HSE06 gives cubic RuAuZn₂ (Fm3̄m, no. 225) (in the RuCuZn₂ lattice) a calculated E_gap of 0.00 eV. HSE06 gives tetragonal AgHg₂InS₄ (I4̄2m, no. 121) a calculated E_gap of 0.90 eV. HSE06 gives rhombohedral MgCN₂ (R3̄m, no. 166) (-3% strain applied along the [112̄0] axis) a calculated E_gap of 4.85 eV. HSE06 gives orthorhombic CuInS₂ (Pmn2₁, no. 31) a calculated E_gap of 0.19 eV. Experiment gives CuInS2 (phase not stated) a band gap of 1.45 eV (photocathode material).